Computed values

| Compound | Space group | Case | Theory | Remark | Result |
|---|---|---|---|---|---|
| 4H-SiC | P6$_{3}$mc | carbon-site tungsten (W$_{C}$), polytype 4H, h site, charge q = +2, relaxed off-site into a configuration resembling W_i–V_C, free-carrier scattering omitted, directional average | HSE06 (partly with r2SCAN force constants) + T-matrix and Boltzmann transport | the same calculation in r2SCAN missed its lab check on dopants that give free carriers; the defect's scattering is probably a little low; from a small supercell, whose images affect the defect strongly | lattice thermal conductivity κ$_{L}$ (300 K, 1e17 defects/cm³) 462 W/m·K; phononic thermal conductivity at room temperature with 1 × 10¹⁸ defects per cubic centimeter 404 W/m·K; lattice thermal conductivity (LTC) with 1 × 10^19 defects/cm^3 at room temperature 242 W/m·K; lattice thermal conductivity at room temperature for a defect concentration of 1 × 10²⁰ cm⁻³ 87.2 W/m·K |
| corundum (Al$_{2}$O$_{3}$) | - | aluminum-site scandium (Sc$_{Al}$), charge state -1, 1 unpaired electron, free-carrier scattering neglected, directionally averaged | r2SCAN + T-matrix and Boltzmann transport | this method missed its lab check on dopants that give free carriers; the defect's scattering is probably a little low; leaves out scattering by the defect's spin or reorientation | lattice thermal conductivity κ$_{L}$ (300 K, 1e17 defects/cm³) 39.5 W/m·K; phononic thermal conductivity at room temperature with 1 × 10¹⁸ defects per cubic centimeter 39.4 W/m·K; lattice thermal conductivity (LTC) with 1 × 10^19 defects/cm^3 at room temperature 38.6 W/m·K; lattice thermal conductivity at room temperature for a defect concentration of 1 × 10²⁰ cm⁻³ 33.4 W/m·K; lattice thermal conductivity at room temperature for a defect concentration of 1 × 10²¹ cm⁻³ 20.8 W/m·K |
| zincblende InP | F$\bar{4}$3m | carbon interstitial defect (C$_{i}$), neutral defect with 2 unpaired electrons, concentration 1 × 10²⁰ cm⁻³ | r2SCAN + T-matrix and Boltzmann transport | this method missed its lab check; leaves out scattering by the defect's spin or reorientation; rough, as an atom is too loosely held to be harmonic | lattice thermal conductivity at room temperature with defect scattering from force-constant changes only (defect mass neglected) 22.9 W/m·K |
| monoclinic HfO$_{2}$ | P2$_{1}$/c | hafnium-site cobalt (Co$_{Hf}$), defect conc. 1E20/cm3, q = -2, 3 unpaired e⁻, directional avg., excl. free-carrier scattering | r2SCAN + T-matrix and Boltzmann transport | this method missed its lab check on dopants that give free carriers; the defect's scattering is probably a little low; leaves out scattering by the defect's spin or reorientation; the host's anharmonic force constants fit less well than usual | lattice thermal conductivity κ$_{L}$ at room temperature including only the force-constant perturbation of the defect 10.3 W/m·K |
| ZnInGaO$_{4}$ | R3m | indium-site cerium (Ce$_{In}$), ordered host, defect charge +1, defect density 1E20/cm³, carrier scattering of phonons omitted, direction-averaged | r2SCAN + T-matrix and Boltzmann transport | this method missed its lab check on dopants that give free carriers; the defect's scattering is probably a little low; the real, disordered material conducts heat much less well | κ$_{L}$ (300 K, boundary MFP 20 nm) 5.37 W/m·K; κ$_{L}$ (300 K, boundary MFP 100 nm) 9.42 W/m·K; κ$_{L}$ (300 K, boundary MFP 1000 nm) 15.7 W/m·K |
| alpha-Ga$_{2}$O$_{3}$ | R$\bar{3}$c | gallium-site manganese (Mn$_{Ga}$), defect conc. 1E20/cm3, q = +1, 3 unpaired e⁻, directional avg., excl. free-carrier scattering | HSE06 (partly with r2SCAN force constants) + T-matrix and Boltzmann transport | the same calculation in r2SCAN missed its lab check on dopants that give free carriers; leaves out scattering by the defect's spin or reorientation | κ$_{L}$ (300 K, defect mass perturbation only) 14.6 W/m·K |
| w-AlN | - | chromium interstitial defect (Cr$_{i}$), defect conc. 1E20/cm3, q = +3, 3 unpaired e⁻, directional avg., excl. free-carrier scattering | r2SCAN + T-matrix and Boltzmann transport | this method missed its lab check on dopants that give free carriers; the defect's scattering is probably a little low; leaves out scattering by the defect's spin or reorientation | lattice thermal conductivity at room temperature with defect scattering from force-constant changes only (defect mass neglected) 170 W/m·K |